Computed values

| Compound | System | Functional | Remark | Energy of the conduction valley at 0.21 of the way from Γ to Z relative to the band edge (undoped host) [eV] | Change on doping in the energy of the conduction valley at 0.21 of the way from Γ to Z relative to the band edge [eV] | Energy of the conduction valley at R relative to the band edge (undoped host) [eV] | Change on doping in the energy of the conduction valley at R relative to the band edge [eV] |
|---|---|---|---|---|---|---|---|
| Si_P-doped InAlP2 (P-4m2) at 3.12% site fraction, 6.8×10²⁰ Si/cm³ | atomically ordered alloy, neutral dopants on a regular lattice, r2SCAN cell of the dopant-free crystal, SOC off | r²SCAN | not checked against measurements; its carriers are neither clearly free nor bound | 0.133 | 0.005 | 0.264 | 0.004 |